Calculated properties

PBE run on orthorhombic ZrTa2Os3Si3 (space group #46) finished: formation energy from the elements = -0.66 eV per atom
r²SCAN+rVV10 run on Hf4TaNb3O18 (space group P1) finished: formation energy from the elements = -3.39 eV per atom